Simulation summary

According to r2SCAN, an O atom (bonded to 2 In, 1 Ga and 1 Zn; 2.59 Å from the defect) at an O vacancy (charge 0; the missing O was bonded to 3 In and 1 Ga; nearest metals In at 2.0 Å, Ga at 2.0 Å, In at 2.2 Å, In at 2.5 Å and Zn at 3.5 Å) in amorphous InGaZnO4 of low density (4.75 g/cm³) (remark: not checked against measurements; a learned potential made the glass; with the core hole its sign may differ) has an initial-state ΔBE(O 1s) vs. the O mean in the defect-free film of 0.37 eV and an initial-state O 1s core-level binding energy shift relative to the same atom in the defect-free structure of 0.10 eV.